DFT results

## gas-phase dissociative ionization e⁻ + GaCl2(SMe) → GaCl(SMe) + Cl⁺ + 2 e⁻
B2GP-PLYP-D3(BJ)//ωB97X-D3(BJ) results
remark: not checked against measurements
0 K thermochemical threshold energy: 17.09 eV